Computed values

Crystal	Symmetry	Case	Method	Mean isomer shift δ with respect to metallic iridium [mm/s]
GeIr2Se5	P2/m	iridium-193 Mössbauer spectra	r²SCAN+rVV10	-0.55
Y6Ir5Ga7	P63/mcm	iridium-193 Mössbauer spectra	r2SCAN	0.25
YbHf2Ir3	P4/mmm	iridium-193 Mössbauer spectra	r2SCAN	1.18
Ir3Bi2S2	C2/m	193Ir Mössbauer spectrum	r2SCAN	-0.89
Ba2Ir5B4	Fmmm	iridium-193 Mössbauer spectra	r2SCAN	0.23
La2Ru2Ir3B4	Fmmm	iridium-193 Mössbauer spectra	r2SCAN	0.81
Sc3Ir7Si4	C2/m	iridium-193 Mössbauer spectra	r2SCAN	0.20
CrFeIr6	P-6m2	iridium-193 Mössbauer spectra	r2SCAN	0.45
Sr2MgIr3Sb4	P-4m2	iridium-193 Mössbauer spectra	r2SCAN	-0.45
La2ScIr4Ge3	P-4m2	iridium-193 Mössbauer spectra	r2SCAN	0.39
Ba4LaIr3O12	C2/m	iridium-193 Mössbauer spectra	r2SCAN	-0.53
W4Ir5Ga	P4/mmm	iridium-193 Mössbauer spectra	r2SCAN	0.53
La2MgIr4As3	P-4m2	iridium-193 Mössbauer spectra	r2SCAN	-0.31
FeRu4Ir3	Pmn21	iridium-193 Mössbauer spectra	r2SCAN	0.83
Sc2Ir5GeB2	P4/mbm	iridium-193 Mössbauer spectra	r2SCAN	-0.18
La2YIr9	R-3m	193Ir Mössbauer spectrum	r2SCAN	0.94
SrIr2Sb2	P21/m	193Ir Mössbauer spectrum	r2SCAN	-0.32
V2MnCoIr2Ga2	P-4m2	193Ir Mössbauer spectrum	r2SCAN	0.72
La2MgIr3Al4	P-4m2	iridium-193 Mössbauer spectra	r2SCAN	1.33
MgIr2Ge2	P4/nmm	iridium-193 Mössbauer spectra	r2SCAN	0.20
WRuIr6	P4/mmm	iridium-193 Mössbauer spectra	r2SCAN	0.41
Fe2RuIr6	P-1	193Ir Mössbauer spectrum	r2SCAN	0.46
CaIr2As2	P4/nmm	iridium-193 Mössbauer spectra	r2SCAN	-0.43
Sc6Ir5Ag	Immm	iridium-193 Mössbauer spectra	r2SCAN	1.36
La2Ir4CuGe3	P-4m2	iridium-193 Mössbauer spectra	r2SCAN	0.23
Sc2Zr2Ir3	R-3m	iridium-193 Mössbauer spectra	r2SCAN	1.86
Sr2Ir3PdSb4	P-4m2	iridium-193 Mössbauer spectra	r2SCAN	-0.24
HfIr3Al2	P4/mmm	iridium-193 Mössbauer spectra	r2SCAN	0.12
VW2Ir3	Pmmm	iridium-193 Mössbauer spectra	r2SCAN	0.96
Ca2Ir2InGa3	Cm	iridium-193 Mössbauer spectra	r2SCAN	0.70
Zr2TaIr3	Immm	iridium-193 Mössbauer spectra	r2SCAN	1.68
Co3Ir2	P2/c	193Ir Mössbauer spectrum	r2SCAN	0.68